compound	space group	case	theory	result
CaYZn4	Immm	neutral Y vacancy, 24-atom cell	r2SCAN+rVV10+SOC	mean density of states in a window of roughly ±0.4 eV centred on EF 0.600 states/eV per atom
TiSn3SSe7	Pm, no. 6	-	rVV10	mean density of states in a window of roughly ±0.4 eV centred on EF 0.357 states/eV per atom
LaScRu2O6	R3, no. 146	-	OFR2	mean density of states in a window of roughly ±0.4 eV centred on EF 0.485 states/eV per atom; spin polarization near the Fermi level -53.05 %; largest atomic spin magnetic moment 0.816 μB
ordered Zr0.75Ti0.25Rh	P4/mmm, no. 123	Hf atom occupying a Zr lattice site (Hf_{Zr}) (12-fold site), 1 of 12 replaced	r2SCAN+SOC	mean density of states in a window of roughly ±0.4 eV centred on EF 0.945 states/eV per atom